DFT results

1. UIr3B2 (P6/mmm): DFT (r2SCAN) magnetization M 0.0 μB per atom
2. orthorhombic Nb3Fe4B7 (Cmcm): DFT (r2SCAN) magnetization M 0.4 μB per atom
3. Sc2CoIrGa4 (Amm2): DFT (r2SCAN) magnetization M 0.0 μB per atom
4. NbFeIr (Imma): DFT (r2SCAN) magnetization M 0.8 μB per atom
5. monoclinic MnGeSe3 (P21/m): r²SCAN+rVV10 magnetization M 0.7 μB per atom
6. cubic EuAlF6 (Fm-3m): DFT (r2SCAN) magnetization M 0.8 μB per atom
7. orthorhombic CaFeHf2N4 (Cmcm): DFT (r2SCAN) magnetization M 0.0 μB per atom
8. trigonal ordered NbSe1.5S0.5 (P3m1): r²SCAN+rVV10 magnetization M 0.3 μB per atom